With PBE0-D3(BJ)/SMD//B3LYP-D4, we obtain for the SiH(GeH3)(SiH3)-SiH3/F⁻ etch reaction (SiGe cluster model, Si-Si bond breaking, aqueous) (with 3 extra explicit water molecules and 1 M etchant, via an associative route) (remark: this method missed its lab check) a free energy of activation ΔG_act (25 °C, max. rise from reactants or any prior minimum) of 121.4 kJ mol⁻¹ and a log10(k_Eyring/s⁻¹) per bond at 25 °C with 1 mol/L etchant of -8.5.
With HSE06-D3(BJ)//r2SCAN+rVV10, we obtain for the etch step *HfBr3 + HBr(g) → *HfBr3-Br + H (on 1 O) (HBr splitting its H-Br bond; once the site has reacted with 3 HBr) on a-HfO2 surface, no adsorbates (cell area 1.19 nm²) (remark: not checked against measurements; one patch of a glass that a learned potential made) a pre-reaction adsorption energy, negative for a bound state of -0.35 eV.
Calculations on an O atom (bonded to 2 In and 2 Zn; 3.21 Å from the defect) at an O vacancy holding one H (charge +1; as H on metal; the missing O was bonded to 3 In; nearest metals In at 2.1 Å, In at 2.2 Å, In at 2.6 Å, Zn at 3.3 Å and Zn at 3.5 Å) in a-In–Ga–Zn–O with cation ratio In:Ga:Zn = 3:1:2 with HSE06 on r2SCAN geometries (remark: such values missed their lab check; a learned potential made the glass) yield a ¹⁷O quadrupole coupling C_Q (eQV_zz/h) of 4.00 MHz.
With scalar-relativistic CCSD(T), we obtain for an isolated pair of neutral N and Sb atoms (lowest electronic state found, spin-unrestricted) (remark: unlike r2SCAN's) a net number of unpaired spins at a separation of 1 Å of 0.00.
Calculations on Rh(C2H4)2(acac) adsorbed on Rh(211) precovered with 11.2 B per nm² (1.78 nm² cell, acac: acetylacetonate) with r2SCAN+rVV10//rev-vdW-DF2 (remark: the same calculation in rev-vdW-DF2 missed its lab check on clean surfaces; the slab's lower magnetic state isn't used) yield an adsorption energy E_ads (negative = bound) of -3.29 eV.
With r2SCAN+rVV10, we obtain for the etch step F2(g) → F (near the surface, with no covalent bond to it) + F (on 1 B) (F2 breaking its F-F bond) on monolayer h-BN (in-plane cell area of 1.35 nm²) a position of the slab's highest filled level prior to reaction, with the vacuum level set to zero of -6.42 eV, a vacuum-referenced lowest unoccupied eigenvalue of the slab prior to the step of -0.83 eV and an outward dipole moment of the cell at the TS relative to the unreacted surface of -0.65 e Å.
With transition-state theory on ωB97M-V//r2SCAN+rVV10, we obtain for trichloro(cyclopentadienyl)hafnium adsorbed on a full inhibitor layer of acetic acid (bound by AcOH + NH2* → C2H3O2* + NH3; 4.3 per nm²), less one molecule per cell, on a-Si3N4 surface bearing 4.3 NH2 groups and 4.3 NH groups per nm² (supercell area of 1.16 nm²) (remark: not checked against measurements; one patch of a glass that a learned potential made; the slab has a lower form; with estimated vibrations) an Arrhenius E_des for intact molecular desorption at 250 °C of 1.71 eV, a decadic logarithm of the molecular desorption rate constant in s⁻¹ at 150 °C of -0.8, a decadic logarithm of the molecular desorption rate constant in s⁻¹ at 250 °C of 3.1 and a decadic logarithm of the molecular desorption rate constant in s⁻¹ at 350 °C of 5.7.
Calculations on an isolated neutral Ca–Cd atom pair (head-on impact, CM-frame energies, lowest electronic state obtained) with scalar-relativistic ωB97M-V (remark: not checked against measurements) yield a classical turning point at 1000 eV of 0.597 Å and a classical turning point at 3000 eV of 0.4058 Å.
Calculations on the gas-phase dissociation AcOnBu⁻ (in loosely held pieces) → CH3C(O)OCH2⁻ + nPr (parent molecule: butyl acetate) with ωB97M-V//ωB97X-D3(BJ) (remark: not checked against measurements; the ion is at best metastable) yield a 0 K dissociation energy of 2.96 eV.
Calculations on the clean α-Al2O3(0001) surface with r2SCAN on r2SCAN+rVV10 geometries yield an out-of-plane electronic dielectric constant at the center of a thin slab of 3.2.
Calculations on wurtzite AlN with Y on 8.33% of the cation sites ((0001) film at +1% biaxial strain, one quasi-random Al44Y4N48 cell) with r2SCAN+rVV10 yield a mean Z* of Al normal to the c axis of 2.56 e, a mean Z*∥(Al), parallel to c of 2.72 e, a mean Z* of Y normal to the c axis of 3.18 e, a mean Z*∥(Y), parallel to c of 3.38 e, a mean Z* of N normal to the c axis of -2.61 e and a mean Z*∥(N), parallel to c of -2.77 e.
Calculations on the reaction CH3* → CH2* + H* on Si-terminated C49-TiSi2(021) (axes a < c < b) with r2SCAN+rVV10//rev-vdW-DF2 (remark: not checked against measurements) yield a ΔrE for separately adsorbed species of 0.42 eV.